Simulation summary

formula  case  functional  remark  result
atomic iodine adsorbed on NiAl(110) exposing both Al and Ni atoms  -  rev-vdW-DF2  this method missed its lab check on binding energies  harmonic free energy of adsorption at 10 Pa (200 °C) -1.75 eV; harmonic free energy of adsorption at 10 Pa (300 °C) -1.55 eV; harmonic free energy of adsorption at 10 Pa (400 °C) -1.35 eV
gaseous Si(SiH3)2  name: bis(silyl)silicon  CCSD(T)//ωB97X-D3(BJ)  not checked against measurements  vertical electron affinity 1.77 eV; adiabatic electron affinity 2.04 eV; anion vertical detachment energy 2.22 eV
clean (110)-oriented RuAl surface  N atom (bonded to 2 C and Si, and to Ru of the surface) of intact adsorbed SiMe3(NMe2), θ = 1.00 nm⁻²  PBEsol ΔSCF on r²SCAN+rVV10 geometries  not checked against measurements  core-level N 1s binding-energy shift (relative to N bonded to 2 C and Si in gaseous SiMe3(NMe2), after adding the adsorbate-free surface's work function) 0.36 eV
pristine anatase TiO$_2$(101)  surface Ti atom (bonded to 5 O, and to Cl of the adsorbate; 0.6 Å below the adsorbate-free surface's top heavy atom) beside the adsorbed product of the step MoO2Cl2 → MoO2Cl* + Cl*, θ = 0.86 nm⁻²  r²SCAN ΔSCF on r²SCAN+rVV10 geometries  its lab check passed, but had no case like this; the product may have lower forms; less sure for a transition metal in a compound  core-level Ti 2p3/2 binding-energy shift (relative to the substrate's own line) 0.10 eV; initial-state part of the Ti 2p3/2 shift (relative to the substrate's own line) 0.07 eV; final-state (screening) part of the Ti 2p3/2 shift (relative to the substrate's own line) 0.03 eV
clean TiC (100) facet  inhibitor layer of butanethiol (bound by BuSH → C4H9S* + H*), A = 1.21 nm², θ = 0.8 molecules nm⁻²  r²SCAN+rVV10  -  fraction of the surface covered by the molecules' van der Waals spheres 0.30; diameter of the widest opening 6.5 Å; mean height of the molecules' top atoms above the surface 5.2 Å
4H-SiC  B dopant on a C site (B$_\text{C}$), 4H stacking, Q = +1 e, electron spin 1, quasi-cubic (k) C position, symmetry ≈ Cs  r²SCAN on HSE06 geometries  the ground state is unsure  net spin on all the B atoms 0.50 electrons; net spin on all the C atoms 1.22 electrons; net spin on all the Si atoms 0.29 electrons
a-Rh$_{65}$Al$_{35}$  melt-and-quench method  DFT-PBEsol  a learned potential made the glass  shortest distance from Al to the nearest Al 2.58 Å; shortest distance from Al to the nearest Rh 2.33 Å; shortest distance from Rh to the nearest Rh 2.45 Å
the reaction NH2* → NH* + H* on Ru(10-15)  -  harmonic transition-state theory on rev-vdW-DF2  this method missed its lab check on barriers  log10 of the forward rate constant in s⁻¹ (200 °C) 3.1; log10 of the forward rate constant in s⁻¹ (300 °C) 4.8; log10 of the forward rate constant in s⁻¹ (400 °C) 6.1; log10 of the backward rate constant in s⁻¹ (300 °C, per site at unit coverages) 3.3